Computed values

pristine TiN(100), reaction HfCl4 → HfCl3* + Cl* at a full inhibitor layer of butanethiol (bound by BuSH → C4H9S* + ½ H2; 5.6 per nm²), 1.78 nm² surface unit cell by r2SCAN+rVV10 (remark: not checked against measurements; from a constrained structure, not a true saddle; the inhibitors move aside, over an unknown barrier; the reference layer relaxed to a lower form; the top may be a constrained point on the way into the layer) -> apparent activation energy relative to the separated reactants 2.13 eV, activation barrier from the adsorbed state 2.46 eV, transition-state destabilization by the inhibitor (positive if raised), inhibited minus uninhibited surface at their respective best sites 4.18 eV
reaction Cu(iPr-amd)* → Cu* + iPr-amd* on Al-terminated θ-CuAl2(001) precovered with 15.9 Al per nm², 1.83 nm² cell, iPr-amd: N,N'-diisopropylacetamidinate by RPBE//rev-vdW-DF2 (remark: the barrier may be too high, as the path starts above the reactants' lowest state; the saddle has no imaginary mode on a rigid slab) -> E_a from the adsorbed reactant 0.28 eV, transition-state energy referenced to the vapour-phase reactant -2.86 eV, ΔΔE_TS (covered − clean, each vs. gas phase) -0.76 eV
AlF3 (amorphous), reaction AlCl* + F* + HCl(g) → AlCl2* + HF(g) at a top Al atom (originally bonded to 5 F), surface unit cell of 1.39 nm² by HSE06-D3(BJ)//r2SCAN+rVV10 (remark: not checked against measurements; one site of one small amorphous model) -> ΔE of ligand uptake 0.33 eV
Sc-for-Al and O-for-N co-substitution pair at the (11-20) 180° domain wall of wurtzite-structure AlN, armchair IDB, q = +1, defect sites (0.333, 0.667, 0) and (-0.333, 0.333, 0) in the nonpolar reference cell, 1 complex per 107 Å² of boundary, IDB constrained to migrate as a flat plane by HSE06 on r2SCAN+rVV10 geometries (remark: not checked against measurements; uncorrected for its images' field, which can attract the wall) -> overall energy barrier for the domain wall to pass the defect, easier direction 2.174 eV, largest overall uphill energy for the domain wall to get past the defect, harder of the two directions 2.210 eV
gas-phase dissociative electron attachment e⁻ + GeH3(NHtBu) → GeH2(NHtBu) + H⁻ by r2SCAN-D4//ωB97X-D3(BJ) (remark: not checked against measurements) -> thermochemical reaction threshold ΔE(0 K) 2.54 eV
Cr-doped, O-deficient tetragonal Hf0.5Zr0.5O2 (P42/nmc) with Cr on 18.8% of cation sites and compensating vacancies on 4.69% of O sites, 0 GPa, Hf13Zr13Cr6O61 quasirandom supercell, single configuration by r2SCAN+rVV10 (remark: the tetragonal cell is distorted, and is tetragonal only on average) -> average effective coordination number of O 3.3, mean bond length at O sites 2.099 Å
the reaction Ni(iPr-amd)2* → Ni(iPr-amd)* + iPr-amd* on Ni/Si-terminated NiSi(111), iPr-amd: N,N'-diisopropylacetamidinate by optB88-vdW//rev-vdW-DF2 (remark: the same calculation in rev-vdW-DF2 missed its lab check; the barrier may be far too high, as the path may not begin at the reactant's lowest pose) -> E_a from the adsorbed reactant 0.91 eV, transition-state energy referenced to the vapour-phase reactant -2.89 eV
cleavage of the Y–O bond by HF in water for the YCl2(H2O)-OY(OH)2(H2O) cluster model of Y2O3, microsolvated by 3 extra waters, 1 mol/L etchant, metal binds the entering ligand first by ωB97M-V/C-PCM//B3LYP-D4 (remark: this method missed its lab check; includes the metal's uptake of water; the metal may hold too few waters; forms with a further bridge, which can be much lower, were left out) -> free energy of the pre-reaction complex with respect to the isolated reactants at 25 °C -157.0 kJ/mol, relative Gibbs energy of TS1 (Y-F formation, 25 °C, separated reactants taken as zero) -141.6 kJ/mol, ΔG of the first intermediate (bond unbroken, new non-aqua ligand on the metal) vs. separated reactants at 25 °C -180.3 kJ/mol, Gibbs energy ΔG at 25 °C of transition state 2 (2 hydrogen transfers) referenced to infinitely separated reactants -126.9 kJ/mol, free energy of intermediate 2, with the bond unbroken and a new non-aqua ligand on the metal centre, relative to the isolated reactants at 25 °C -111.2 kJ/mol, relative Gibbs energy of TS3 (Y-O scission, 25 °C, separated reactants = 0) -100.2 kJ/mol
clean Mo(110), O atom (in C6H5CoO; bonded to C, and to 2 Mo of the surface) of the adsorbed product of the step CoCp(CO)2 → Co(C5H5)(CO)* + CO*, surface concentration Γ = 0.89 nm⁻² by r2SCAN ΔSCF on r2SCAN+rVV10 geometries (remark: its lab check passed, but had no case like this; the product may have lower forms) -> O 1s XPS peak position on a Fermi-referenced binding-energy scale calibrated with one measured line 531.16 eV
NO adsorbed on Ir(211) by rev-vdW-DF2 -> adsorption-induced change in zero-point energy 0.08 eV, total net Bader charge summed over the adsorbate atoms -0.27 e, ΔΦ_ads at an area of 1.09 nm² per adsorbate -0.08 eV, highest adsorbate normal-mode frequency (harmonic approximation) 1799 cm-1
reactant complex of the gas-phase reaction Hf(CH3O)3Cp + SiH(NH2)3 → HfH(CH3O)2Cp + Si(NH2)3(OCH3), singlet; second reactant: a molecular model of a hydride on nitride; surface modeled: silicon nitride by ωB97X-D3(BJ) -> r(Si–O) for the bond made in the reaction 2.81 Å, bond order (Mayer) of the Si–O bond formed on going from reactants to products 0.04
intermetallic PtAg3 (Pm-3m) by LAK (remark: not checked against measurements) -> areal ballistic conductance for transport normal to the (001) plane 0.692 ×10¹⁵ S/m², areal ballistic conductance for transport normal to the (110) plane 0.725 ×10¹⁵ S/m², areal ballistic conductance for transport normal to the (111) plane 0.709 ×10¹⁵ S/m², average Sharvin conductance per unit area over all plane orientations 0.703 ×10¹⁵ S/m²
RuCp2 adsorbed on bare rutile TiO2(110), intact molecule, surface coverage 0.87 nm^-2 by RPBE-D3//r2SCAN+rVV10 (remark: not checked against measurements; depends on the slab's thickness) -> E_slab+ads − E_slab − E_ads,free -0.79 eV
alpha-quartz silicon(IV) oxide (P3221), osmium dopant on a silicon site, total spin moment of 2 μB in the +2 charge state and 1 μB in the +1 charge state by DFT (r2SCAN) (remark: the spin is unsure; this method missed its lab check) -> charge-state transition level (+2/+1) referenced to the VBM 0.28 eV, charge-state transition level (+2/+1) under the CBM 6.32 eV
free-standing (100) slab of antipolar orthorhombic (Pbca) HfO2 with 6 cation layers, indexed with a = 10.0 Å, b = 5.2 Å, c = 5.0 Å, coverage of 2 HF per 26 Å² on each surface by r2SCAN+rVV10 (remark: not checked against measurements; sensitive to the arrangement of H) -> abs(E_vac(top face) − E_vac(bottom face)) 0.00 eV, IE shift vs. bare film (from bulk E_v, avg. of both faces) 0.13 eV
TiSi2 (titanium disilicide) (Fddd), C54 phase, b < a < c, (011)[0-11] shear, all other stress components relaxed by DFT (PBEsol) -> τ_true(γ = 21%) 20.0 GPa, τ_true(γ = 23.4%) 20.5 GPa, τ_true(γ = 24.5%) 20.4 GPa, τ_true(γ = 26.2%) 19.6 GPa, τ_true(γ = 28%) 18.1 GPa
InGaZnO4 in a low-density amorphous state at 5.53 g/cm³, O atom (bonded to 2 In and 1 Ga; 2.93 Å from the defect) at interstitial H (charge +1; as a hydroxyl; nearest metals In at 2.6 Å, In at 2.6 Å, Ga at 2.8 Å, Zn at 3.1 Å and In at 3.1 Å) by DFT (r2SCAN) (remark: such values missed their lab check; a learned potential made the glass; includes a lasting rearrangement of the glass) -> ¹⁷O quadrupolar coupling constant C_Q 4.85 MHz, quadrupole asymmetry parameter η 0.26
gaseous GaMeI⁻, anion of: iodo(methyl)gallium by ωB97M-V//ωB97X-D3(BJ) -> lowest-energy spin multiplicity 1
GaN (gallium mononitride), fluorine dopant on a nitrogen site, charge state 0, off-center F resembling a vacancy-interstitial pair, defect density 1e20 cm⁻³ by r2SCAN + T-matrix and Boltzmann transport (remark: this method missed its lab check; rough, as an atom is too loosely held to be harmonic) -> mean defect scattering rate of 1 THz phonons 0.67 ns⁻¹, mean defect scattering rate of 1.5 THz phonons 7.7 ns⁻¹, mean defect scattering rate of 2 THz phonons 170 ns⁻¹, mean defect scattering rate of 3 THz phonons 99 ns⁻¹, mean defect scattering rate of 4 THz phonons 58 ns⁻¹, mean defect scattering rate of 6 THz phonons 65 ns⁻¹
amorphous In-Ga-Zn-O (In:Ga:Zn = 3:1:2), O atom (bonded to 3 In; 2.10 Å from the defect) at an O vacancy (charge +2; the missing O was bonded to 3 In and 1 Zn; nearest metals In at 2.4 Å, In at 2.4 Å, In at 2.4 Å, Zn at 2.9 Å and In at 3.2 Å) by HSE06 on r2SCAN geometries (remark: such values missed their lab check; a learned potential made the glass) -> ¹⁷O quadrupolar coupling constant C_Q 4.63 MHz
ScNi2In (Fm-3m) by hybrid DFT (HSE06) (remark: not checked against measurements; this method has a lower state, which isn't used) -> total Fermi surface area, summed over both spins 33.7 Å⁻², average carrier speed at the Fermi level 7.12 ×10⁵ m/s, g(E_F), electronic density of states per atom at the Fermi level 0.450 states/(eV atom)
the reactant complex of the gas-phase reaction MoOF4 + Si(OH)(OSiH3)3 → MoO(OH)F3 + SiF(OSiH3)3, singlet; second reactant: a molecular model of a lone silanol; surface modeled: silica by r2SCAN-D4//ωB97X-D3(BJ) (remark: not checked against measurements) -> ΔH(298 K) relative to separated reactants -72.7 kJ/mol
gas-phase reaction Al(N(CH3)2)2I → Al(N(CH3)2)2 + I by a collision-limit estimate on r2SCAN-D4//PBE0-D3(BJ) with Lindemann falloff (remark: not checked against measurements) -> log10 of the upper limit to the rate constant in s⁻¹ at 300 °C in 100 Pa of N2 -14.7
the gas-phase reaction ZrMe(OMe)3 → ZrMe(OMe)2 + OMe by a collision-limit estimate on ωB97M(2)//PBE0-D3(BJ) (remark: not checked against measurements) -> upper bound on log10(k∞/s⁻¹) at 200 °C -35.0, upper bound on log10(k∞/s⁻¹) at 300 °C -25.4, upper bound on log10(k∞/s⁻¹) at 400 °C -18.7
pristine RuAl(110), surface Ru atom (bonded to H, 6 Al and 4 Ru; level with the adsorbate-free surface's top heavy atom) beside intact adsorbed SiH3(NiPr2), surface concentration Γ = 1.00 nm⁻² by r2SCAN on r2SCAN+rVV10 geometries (remark: at best metastable, as a reacted form is lower) -> Bader effective charge of ruthenium in the ground state -1.72 e, Bader atomic charge q(Ru) in the core-hole final state, hole charge counted -1.54 e
β-gallia (C2/m), zinc dopant on a gallium site, charge +1, spin 1, on the Ga site with 4 O at a mean 1.84 Å, about Cs symmetry, nucleus: Zn with 4 O at 1.85 to 2.01 Å, part of the defect, 2.01 Å from the atom with the most spin by PBEsol on HSE06 geometries (remark: the isotropic part lacks core polarization) -> isotropic part of the zinc-67 hyperfine coupling -10.3 MHz, Zn-67 anisotropic HFCC A_dip (A∥ = A_iso + 2A_dip) 1.52 MHz
gaseous WCl5(C2H4), name: pentachloro(ethylene)tungsten by ωB97M-V//ωB97X-D3(BJ) (remark: not checked against measurements; far from the other functionals) -> ionisation energy (vertical) 8.77 eV, adiabatic ionization energy 8.58 eV
fragmentation pathway [SiH3Br]⁺ → SiH2Br + [H]⁺ (gas phase) by ωB97M-V//ωB97X-D3(BJ) (remark: not checked against measurements) -> 0 K dissociation energy 6.86 eV
reaction Ru(EtCp)(dmpd)* → Ru(EtCp)* + dmpd* on Ru(0001) precovered with 1.3 dmpd per nm², 1.59 nm² cell, dmpd: 2,4-dimethylpentadienyl by harmonic transition-state theory on RPBE//rev-vdW-DF2 (remark: any barrier to entering the layer is left out; only an estimate, as no saddle converged; may be too fast, as any rise to the separated fragments isn't counted) -> log10 γ (reaction probability per gas-phase collision with the surface, no blocking by the layer, 300 °C) -31.6
ZrO2 with the monoclinic P21/c structure and 25% cationic substitution by Sn, 0 GPa, Zr24Sn8O64 quasirandom supercell, single configuration by hybrid DFT (HSE06) -> orientationally averaged static dielectric constant, clamped cell 19.7, lowest eigenvalue of the clamped static dielectric tensor 15.4, middle eigenvalue of the static dielectric tensor at fixed strain 19.8, highest principal static k value at fixed strain 23.7
zinc-blende BP (F-43m), Co on B's site, charge +1, 1 unpaired electron, no free-carrier scattering, 1e20 defects/cm³ by r2SCAN + T-matrix and Boltzmann transport (remark: this method missed its lab check on dopants that give free carriers; leaves out scattering by the defect's spin or reorientation; rough, as its spin state depends on the k-points) -> mode-averaged phonon-defect scattering rate at 1.5 THz with only the interatomic force constants (IFCs) perturbed 1.5 ns⁻¹, mode-averaged phonon-defect scattering rate at 2 THz with only the interatomic force constants (IFCs) perturbed 6.2 ns⁻¹, mode-averaged phonon-defect scattering rate at 3 THz with only the interatomic force constants (IFCs) perturbed 88 ns⁻¹, mode-averaged phonon-defect scattering rate at 4 THz with only the interatomic force constants (IFCs) perturbed 550 ns⁻¹, mode-averaged phonon-defect scattering rate at 6 THz with only the interatomic force constants (IFCs) perturbed 110 ns⁻¹, mode-averaged phonon-defect scattering rate at 8 THz with only the interatomic force constants (IFCs) perturbed 150 ns⁻¹
β-Si3N4 (P63/m), B on Si's site next to a vacancy of N, charge +1, spin 1/2, on the N site with 3 Si at a mean 1.73 Å, about Cs symmetry, nucleus: Si with 3 N at 1.69 to 1.70 Å, with the most spin, mean of 2 alike by r2SCAN on HSE06 geometries (remark: this charge is never the stable one; the isotropic part lacks core polarization) -> Si-29 contact hyperfine constant -244 MHz, b(²⁹Si) (A∥ = a + 2b) -24.9 MHz